DFT results

| compound | symmetry | system | observed | theory | remark | result |
|---|---|---|---|---|---|---|
| SrHgO2 | R-3m, no. 166 | - | - | HSE06@PBE | - | calculated E_gap 4.0 eV |
| Ti2TaRu3 | P4/mmm, no. 123 | - | - | PBE | doubtful: it includes the strain energy of another functional's geometry | formation enthalpy -0.6 eV per atom |
| TaCo2Ag | P4/mmm, no. 123 | - | - | r²SCAN | - | minimum optical phonon frequency ω_min at the Γ point (imaginary modes negative) 99.57 cm^-1 |
| TaRhCo2 | P4/mmm, no. 123 | - | - | PBEsol | without LO-TO splitting | top zone-centre optical mode 258 cm^-1 |
| NbWMo2 | Fm-3m | - | - | r²SCAN | - | formation enthalpy -0.1 eV per atom |
| L10 TiAl | - | pressurized to 15 GPa | TiAl (phase not stated) at ambient pressure: resistivity 48.5 μΩ cm (fused sample) | PBEsol | - | minimum optical phonon frequency ω_min at the Γ point (imaginary modes negative) 309.9 cm^-1; phonon resistivity ρ_ph perpendicular to c at T = 300 K 13.94 μΩ cm; e-ph resistivity at 300 K (I ∥ c) 25.90 μΩ cm; λ_ep 0.443; average distance an electron travels between collisions at 300 K 5.619 nm |
| tetragonal PbTiO3 | - | (001) biaxial strain, ε = -2.4% | - | PBE+U | - | strain energy 6.043 meV atom⁻¹; mean biaxial stress (tension positive) -1.806 GPa |
| rock-salt InSe | Fm-3m | - | InSe (phase not stated): band gap 1.2 eV | WC | - | calculated E_gap 0.0 eV |
| CsAu | Pm-3m, no. 221 | (110) biaxial strain, ε = +0.8% | - | PBEsol | - | B_0 14 GPa |
| TiW3Al2C2 | P3m1 | - | - | r²SCAN | - | minimum optical phonon frequency ω_min at the Γ point (imaginary modes negative) 65.50 cm^-1 |
| AgCl | P6_3mc, no. 186 | - | AgCl (Fm-3m): smallest direct gap 5.15 eV | HSE06@PBE | - | calculated min. direct gap 2.612 eV |
| In3BP4 | P-43m | - | - | BLYP | - | average volume per atom 24 Å^3/atom |